Q: What does PBEsol on rescaled r2SCAN geometries give for the B-O pair (interstitial B and interstitial O) in Cu (Fm-3m) (108-site supercell) (remark: not checked against measurements; the lone B has another site of nearly the same energy)?
A: The E_bind for the most energetically favourable geometry found (positive if bound) is 0.247 eV.